NaAcTiO4 (sodium actinium titanium oxide) in P4/nmm, tetragonal by r2SCAN -> heat of formation -3.22 eV atom⁻¹
CaIr4Bi12 intermetallic in Im-3, cubic by r2SCAN+rVV10 -> heat of formation -0.14 eV atom⁻¹
Sr3MgCu3 in Cmcm by r2SCAN -> heat of formation -0.02 eV atom⁻¹
C10H14N2O4 in P-1, triclinic by r2SCAN+rVV10 -> heat of formation -0.33 eV atom⁻¹
K3Ca2UO6 (potassium calcium uranium oxide) in C2/m, monoclinic by r2SCAN+U -> heat of formation -2.86 eV atom⁻¹
ScNi9Zn2 intermetallic in P4/mmm, tetragonal by r2SCAN -> heat of formation -0.19 eV atom⁻¹
La6MgZn5 intermetallic in Immm, orthorhombic by r2SCAN -> heat of formation -0.29 eV atom⁻¹
Ta3Ru5 intermetallic in Pbam, orthorhombic by r2SCAN -> heat of formation -0.40 eV atom⁻¹
CsPbCuF6 (cesium lead copper fluoride) in Imma, orthorhombic by r2SCAN -> heat of formation -2.33 eV atom⁻¹
BaPtZn3 intermetallic in Pm-3m, cubic by r2SCAN -> heat of formation -0.51 eV atom⁻¹
Ag2HgF5 (silver mercury fluoride) in C2/c, monoclinic by r2SCAN -> heat of formation -1.37 eV atom⁻¹
Pd7Bi2SbAs2 in I4/mmm, tetragonal by r2SCAN -> heat of formation -0.32 eV atom⁻¹